When Th<sub>2</sub>SBr<sub>2</sub> (R-3m) is calculated with r2SCAN+rVV10, the formation energy from the elements is -1.84 eV/atom.

We ran r2SCAN on PbSc3Te6 (R-3) and found that its formation energy from the elements is -1.11 eV/atom.

We ran r2SCAN on ZnBe7O8 (P3m1) and found that its formation energy from the elements is -2.75 eV/atom.

When SnBaRb<sub>2</sub>Te<sub>4</sub> (P2<sub>1</sub>/c) is calculated with r2SCAN+rVV10, the formation energy from the elements is -1.16 eV/atom.